Computed values

r²SCAN predicts that Na2PbF6 (space group P42/mnm) has a mean electron effective mass of 1.00 m_e. r²SCAN predicts that Bi2GaInAu4 (space group P2/m) has a quadrupole coupling size (Ga) of 29.4 MHz and a highest NQR line (Ga) of 14.7 MHz. r²SCAN+U+rVV10 predicts that ScCrO2Br2 (space group Pmm2) has a site moments (Cr) of 2.51 μB. r²SCAN gives Ni2La2Ca (space group P4/mbm) a mean Bader charge (La) of 0.98 e and a mean Bader charge (Ni) of -1.41 e.